- reaction Ir(acac)(CO)2* + H* → Ir(CO)2* + Hacac* on Ir(211), Hacac: acetylacetone (enol), acac: acetylacetonate: optB88-vdW//rev-vdW-DF2 (remark: the same calculation in rev-vdW-DF2 missed its lab check) activation barrier with respect to the separately adsorbed reactants 1.91 eV
- α-quartz silicon dioxide, C_Si–Ga_Si, charge 0, spin 1/2, about C1 symmetry, nucleus: Si with 4 O at 1.61 to 1.62 Å, 3.52 Å from the atom with the most spin: r²SCAN on HSE06 geometries (remark: the isotropic part lacks core polarization) ²⁹Si Fermi contact term 2.38 MHz, ²⁹Si anisotropic hyperfine parameter b (with A∥ = a + 2b) -0.46 MHz
- Al(CH₃)Cl adsorbed on the Co(0001) surface: RPBE//rev-vdW-DF2 (remark: the same calculation in rev-vdW-DF2 missed its lab check; some starts fell apart, so it may be short-lived) energy of formation from Al(s), CH₄(g), HCl(g) and H₂(g) -1.07 eV
- a-InGaZnO₄ (cooling rate 3 K/ps), O atom (bonded to 2 In, 1 Ga and 1 Zn at 1.97 to 2.24 Å), pristine, quenched model 8: r2SCAN (remark: such values missed their lab check; a learned potential made the glass; the sign means little, as η is near 1) C_Q(¹⁷O) 1.96 MHz, quadrupolar asymmetry parameter ηQ 0.95
- surface reaction CH₂CH_ads → CH₂_ads + CH_ads on RuAl(100), Al termination: rev-vdW-DF2 (remark: not checked against measurements) reaction energy for separately adsorbed reactants and products 0.71 eV
- aqueous [Co(C2H3N4)(H2O)5]⁺, octahedral, quartet, ligand bound by 1 ring N; ligand, in any protonation state: 3-amino-1,2,4-triazole: ωB97M-V/SMD//B3LYP-D4 with 12 explicit outer waters combined IAO charge of all outer-sphere H2O molecules 0.16 e
- the reaction Si(CH3)(OH)* → SiCH3* + OH* on Mo(110): harmonic transition-state theory on optB88-vdW//rev-vdW-DF2 (remark: the same calculation in rev-vdW-DF2 missed its lab check on barriers) log10 of the forward rate constant in s⁻¹ at 200 °C 11.1, log10 of the forward rate constant in s⁻¹ at 300 °C 11.5, log10 of the forward rate constant in s⁻¹ at 400 °C 11.7, log10 of the site-normalized backward rate constant in s⁻¹ at unit coverages, 300 °C 4.8
- clean Si(100)-p(2×2) with buckled dimers, C atom (in CH3; bonded to 3 H, and to Si of the surface) of reacted GaMe3 (split into C2H6Ga (on Si) and CH3 (on Si)), at a coverage of 0.85/nm²: r²SCAN ΔSCF on r²SCAN+rVV10 geometries (remark: not checked against measurements; other products may be lower) C 1s BE shift relative to C coordinated to 3 H and one Ga in trimethylgallium (TMG) vapor -0.71 eV, initial-state part of the C 1s shift (relative to C bonded to 3 H and Ga in gaseous GaMe3) 1.10 eV, final-state (screening) part of the C 1s shift (relative to C bonded to 3 H and Ga in gaseous GaMe3) -1.81 eV
- dissociative electron attachment to gas-phase AsH₂Cl yielding H⁻ and AsHCl: B2GP-PLYP-D3(BJ)//ωB97X-D3(BJ) (remark: not checked against measurements) reaction threshold energy from thermochemistry at 0 K 2.34 eV
- F on O's site in amorphous In-Ga-Zn oxide (In:Ga:Zn = 1:1:2), at an O site originally bonded to Zn at 1.97 Å, In at 2.12 Å, In at 2.17 Å, In at 2.30 Å: HISS (remark: a learned potential made the glass; not checked against measurements; one site in one model) O-vacancy filling reaction energy vs. ½F₂ (q_empty = 0, q_filled = +1, EF at CBM, favorable below zero) -4.08 eV, O-vacancy filling reaction energy vs. ½F₂ (q_empty = +2, q_filled = +1, EF at CBM, favorable below zero) -4.50 eV
- non-crystalline MoO₃ bearing 4.1 surface OH per nm² as a stand-in for the native oxide of Mo metal in comparison with non-crystalline HfO₂ bearing 6.7 surface OH per nm², initial uptake of MoO2Cl2 with no inhibitor, precursor partial pressure 10 Pa: transition-state theory on r²SCAN+rVV10 (no better than guessing on published processes) (remark: this method missed its lab check on sticking probabilities; first steps on ideal surfaces, not a film's selectivity; one patch of a glass that a learned potential made; the limits are for a further step that takes 1 s or no time; this approach missed its lab check on selectivity; uptake on oxidised Mo is rough) lower-bound log₁₀ uptake-rate ratio, oxidised Mo/HfO₂, at 250 °C -5.7, lower-bound log₁₀ uptake-rate ratio, oxidised Mo/HfO₂, at 400 °C -5.4, lower-bound log₁₀ uptake-rate ratio, oxidised Mo/HfO₂, at 550 °C -5.1, log10 of the oxidized-Mo/HfO₂ uptake rate ratio, upper limit, at 250 °C -1.1, log10 of the oxidized-Mo/HfO₂ uptake rate ratio, upper limit, at 400 °C -1.8, log10 of the oxidized-Mo/HfO₂ uptake rate ratio, upper limit, at 550 °C -2.1
- NbSi₂ thermal ALD with alternating NbBr₅ and SiH₃N(CH₃)₂ pulses, NbBr₅ first, on Si-terminated NbSi₂(101̄2), doses: 10 Pa for 2 s then 100 Pa for 10 s, with 5 s purges: a mean-field microkinetic model on rev-vdW-DF2 (worse than guessing on published processes) (remark: this model missed its lab check; some by-products' volatility is assumed; saturation is unsure, as dense layers rebuild the surface; etching, with solid C favoured; that may be false, as this functional puts deposition too far uphill; the amount may depend on the film's assumed reach) net growth per cycle (GPC) of Nb at 300 °C -5.0 atoms/nm², net growth per cycle (GPC) of Si at 300 °C -10 atoms/nm², net growth per cycle (GPC) of Nb at 400 °C -5.0 atoms/nm², net growth per cycle (GPC) of Si at 400 °C -10 atoms/nm²
- amorphous phase of In-Ga-Zn-O with 1:3:6 cation stoichiometry, O atom (bonded to 2 Ga and 1 Zn at 1.84 to 1.94 Å), pristine, quenched model 3: r²SCAN with semicore states (remark: such values missed their lab check; a learned potential made the glass) C_Q(¹⁷O) 5.59 MHz
- zinc- and tantalum-doped TiO₂ anatase (1 Zn and 2 Ta in place of titanium in 8 formula units), lowest-energy ordering found, mechanically free, monoclinic Cm, ideal anatase axes chosen so that a ≤ b: r²SCAN+rVV10 (remark: not checked against measurements; includes local shifts around the defects) average a-axis polar displacement of titanium atoms 0.000 angstrom, average Ti polar off-centering along b 0.015 angstrom, c component of the average Ti polar displacement 0.023 angstrom, formal-charge ionic polarization 2.1 μC/cm2
- single gas-phase pair of neutral Ru and Ag atoms, ΔE = E_pair − ΣE_atom, lowest electronic state identified: scalar-relativistic ωB97M-V (remark: not checked against measurements) pair interaction energy at an interatomic distance of 1.4 Å 36.13 eV, pair interaction energy at an interatomic distance of 1.5 Å 23.51 eV, pair interaction energy at an interatomic distance of 1.6 Å 15.22 eV, pair interaction energy at an interatomic distance of 1.8 Å 5.884 eV, pair interaction energy at an interatomic distance of 2 Å 1.359 eV, pair interaction energy at an interatomic distance of 2.2 Å -0.629 eV
- Si₃₂C₁₆O₄₈H₃₂ model of organosilicate glass (SiCOH) in which one bridge in four is CH₂, reaction Si-O + HBr → Si-Br + H-O of one molecule with one Si-O bond, lowest-lying among such bonds considered: r²SCAN on r²SCAN+rVV10 geometries (remark: the same calculation in r2SCAN+rVV10 missed its lab check on reaction energies; the glass is a bond-switching model) energy change on reaction, starting from the free gas and the gas-free glass (negative when favoured) 0.26 eV
- single gas-phase pair of neutral Ir and Pb atoms, lowest-energy spin-unrestricted solution found: scalar-relativistic PBE0 (remark: unlike r2SCAN's) 2M_S at R = 0.45 Å 3
- aqueous [LaF3(OH)(H2O)3]⁻, distorted capped trigonal prismatic, singlet: ωB97M-V/SMD//B3LYP-D4 with no outer waters lowest La–F bond order (Wiberg) 0.43, maximum La–F Wiberg bond index 0.53, La–hydroxido Wiberg BO 0.34, lowest Wiberg index between lanthanum and an aqua ligand 0.13, highest Wiberg bond index (WBI) between La and a coordinated water molecule 0.16
- gas-phase reaction SiHMe(OEt)2 + NH3 → SiH(NH2)(OEt)2 + CH4: ωB97M-V//PBE0-D3(BJ) molar enthalpy of reaction, Δ_rH_m, at 298 K -66.7 kJ/mol, ΔrG (298 K, 1 bar) -65 kJ/mol, ΔrG (500 K, 1 bar) -64 kJ/mol, ΔrG (700 K, 1 bar) -63 kJ/mol
- hydroxyl-terminated α-Al₂O₃(0001), 15.3 bridging OH per nm², reaction O-H* + TaCl5 → O-TaCl4* + HCl (first ligand exchange), surface cell area 1.37 nm²: rev-vdW-DF2//r²SCAN+rVV10 (remark: not checked against measurements) energy of adsorption before reaction, with negative values for bound states -1.27 eV, reaction energy ΔE, separated reactants → separated products -0.67 eV, ΔE_rxn from the separated reactants to the separated products, at the most favourable site found -1.45 eV, ΔE_rxn from the separated reactants to the adsorbed products, prior to desorption -1.13 eV, desorption energy of the volatile product 0.47 eV
- vacuum-separated ZrO₂ (010) slab containing 12 cation layers and constructed from the monoclinic structure (space group P21/c), without adsorbed species: r²SCAN+rVV10 (remark: not checked against measurements) cation sublattice layer spacing L1–L2 (L1 at the surface, both faces averaged) 2.411 angstrom, cation sublattice layer spacing L2–L3 (L1 at the surface, both faces averaged) 2.659 angstrom, cation sublattice layer spacing L3–L4 (L1 at the surface, both faces averaged) 2.605 angstrom, cation sublattice layer spacing L4–L5 (L1 at the surface, both faces averaged) 2.622 angstrom, cation sublattice layer spacing L5–L6 (L1 at the surface, both faces averaged) 2.616 angstrom, cation sublattice layer spacing L6–L7 (L1 at the surface, both faces averaged) 2.617 angstrom
- the gas-phase dissociative ionization e⁻ + Si(NMe2)3(OiPr) → Si(NMe2)2(OiPr)⁺ + NMe2 + 2 e⁻: PBE0-D3(BJ)//ωB97X-D3(BJ) (remark: not checked against measurements) reaction threshold energy from thermochemistry at 0 K 9.31 eV
- ordered Hf₀.₅Zr₀.₅O₂ in Pc, V_O, 2Hf+2Zr-coordinated O site (mean 2.19 Å), net spin polarization 0 μB in the 0 charge state and 1 μB in the -1 charge state, 0 state taken in its metastable configuration: HISS (remark: this method missed its lab check) acceptor ionization energy (0/-1) 5.81 eV, (0/-1) charge transition level below the CBM 0.68 eV
- CHCHCHCCH/NiSi₂(111) (Si-terminated): RPBE//rev-vdW-DF2 (remark: the same calculation in rev-vdW-DF2 missed its lab check) ΔEf [CH₄(g)/H₂(g) reference] 7.83 eV